DFT results

compound & space group & functional & O-site bond length averaged over the 3 nearest neighbours [Å] \\
\hline
TaMoO4 & Pm, monoclinic & rev-vdW-DF2 & 2.058 \\
ordered Sn0.5Ge0.5O & P21/m, monoclinic & rev-vdW-DF2 & 2.062 \\